First-principles data

[r²SCAN] FeScZr3 (Pnma, no. 62): density of states at the Fermi level = 0.89 per eV per atom
[r²SCAN] CaCo4P2 (P4_2/mnm, no. 136): density of states at the Fermi level = 0.73 per eV per atom